Calculated properties

1. boron impurity occupying silicon site 2 in plane 5, surrounded by 4 Si, at an amorphous Ti0.50Si0.50 contact on silicon (sample 5): r²SCAN (VASP, unrelaxed, cells: 4) segregation energy relative to the bulk -0.7 eV, change in electron barrier height (ΔΦB,n) 0.895 eV
2. P substituting for Si in atomic layer 1 of the interface between amorphous Ti0.50(Si,Ge)0.50 and Si0.5Ge0.5 (site 3, coordinated by 4 Ti and 2 Si, sample 6): r²SCAN (VASP, unrelaxed, k points: 4) segregation energy relative to the bulk -1.49 eV, change in electron barrier height (ΔΦB,n) -0.061 eV